InAlP2 (P3m1)
functional: PBEsol
K_0: 76 GPa

β-brass (ZnCu) (Pm-3m)
functional: PBEsol
K_0: 137 GPa
measured: bulk modulus = 116 GPa

antifluorite Rb2Se (Fm-3m), biaxial ε_∥ = +0.75%, (001) plane
functional: PBEsol
K_0: 15 GPa

RbTlO2 (R-3m)
functional: PET-OMAD-S (machine-learned potential)
K_0: 79 GPa

TiNb2Ru3 (P4/mmm)
functional: PBEsol
K_0: 249 GPa

half-Heusler LuPtSb (F-43m)
functional: PET-OMAD-S (machine-learned potential)
K_0: 102 GPa

Cs3KF4 (Pm-3m)
functional: PET-OMAD-S (machine-learned potential)
K_0: 24 GPa

YAg2 (I4/mmm)
functional: PET-OMAD-S (machine-learned potential)
K_0: 83 GPa